First-principles data

Task: estimate the r2SCAN+rVV10 result for the reaction [C6H5O3P]H* + MoCl5 → [C6H5O3P]MoCl4* + HCl at a full inhibitor layer of phenylphosphonic acid (bound by PhPO3H2 → PC6H6O3* + ½ H2; 4.5 per nm²) on TiN(100) (clean surface) (1.78 nm² cell) (remark: not checked against measurements; from a constrained structure, not a true saddle).
Answer: apparent activation energy relative to the separated reactants 1.46 eV

Task: estimate the transition-state theory on optB88-vdW//r2SCAN+rVV10 result for the reaction Ru(tmm)(CO)3 → Ru(tmm)(CO)2* + CO* (Ru(tmm)(CO)3 = tricarbonyl(trimethylenemethane)ruthenium) on clean copper (111) surface (0.88 nm² cell, gas at 10 Pa) (remark: r2SCAN+rVV10 missed its lab check on sticking probabilities; a lower, reacted state exists; an approximate top, which may be no true saddle).
Answer: Arrhenius activation energy at 250 °C, relative to the adsorbed state 0.13 eV, common logarithm of the forward reaction rate coefficient (per second, from the adsorbed state) at 250 °C 12.2, log10(k_−1/s⁻¹) for the reverse step at 250 °C 1.8 and log10(forward TOF / s⁻¹) at 250 °C, without the back reaction -0.8

Q: What does HSE06-D3(BJ)//r2SCAN+rVV10 give for the reaction GeCl4 → GeCl3* + Cl* on amorphous HfO₂ with 6.7×10¹⁴ OH/cm² (1.19 nm² cell) (remark: r2SCAN+rVV10 missed its lab check on barriers; a higher saddle may lie on the way; a lower path may exist; one patch of a glass that a learned potential made)?
A: The activation barrier relative to the adsorbed state is 0.63 eV and the apparent activation energy relative to the separated reactants is -0.82 eV.

Q: What does transition-state theory on r2SCAN+rVV10 give for the reaction [C4H9S]* + Ta(NtBu)(NMe2)3 → NMe2* + [C4H9S]Ta(NtBu)(NMe2)2 (Ta(NtBu)(NMe2)3 = (tert-butylimido)tris(dimethylamido)tantalum) at a full inhibitor layer of butanethiol (bound by BuSH → C4H9S* + ½ H2; 6.1 per nm²) on clean tungsten (110) surface (1.48 nm² cell, gas at 10 Pa) (remark: not checked against measurements; an inhibitor lifts off the surface, over an unknown barrier; from a constrained structure, not a true saddle; with estimated vibrations)?
A: The log10 of the frequency factor for reaction of the adsorbed molecule in s⁻¹ at 250 °C is 9.1 and the common logarithm of the forward reaction rate coefficient (per second, from the adsorbed state) at 250 °C is -81.6.

Task: estimate the optB88-vdW//r2SCAN+rVV10 result for bis(ethylcyclopentadienyl)ruthenium adsorbed on a full inhibitor layer of aniline (bound by aniline → C6H6N* + ½ H2; 3.3 per nm²), less one molecule per cell, on clean ruthenium (10-10) surface (0.92 nm² cell) (remark: not checked against measurements; crowded by its periodic images; its electronic state is in doubt; r2SCAN+rVV10's magnetism here may be an artefact).
Answer: molecular E_ads, negative for exothermic adsorption -1.42 eV

Task: estimate the ωB97M-V//r2SCAN+rVV10 result for the reaction Cl* + RuO4 → RuO4Cl* (bound by one of its O in the place of that Cl) on α-cristobalite SiO2(101) with 4.9 Cl per nm² (1.63 nm² cell) (remark: r2SCAN+rVV10 missed its lab check on barriers).
Answer: activation barrier relative to the adsorbed state 1.54 eV and apparent activation energy relative to the separated reactants 1.14 eV

Q: What does transition-state theory on rev-vdW-DF2//r2SCAN+rVV10 give for the reaction Si-H* + MoCl5 → Si-Cl* + MoHCl4 on β-Si3N4(0001) with 6.0 Si-H and 6.0 NH per nm² (1.50 nm² cell, gas at 10 Pa) (remark: this method missed its lab check on sticking probabilities; with estimated vibrations)?
A: The log10(k_−1/s⁻¹) for the reverse step at 250 °C is 2.7 and the log10 of the reaction probability at 250 °C is -10.2.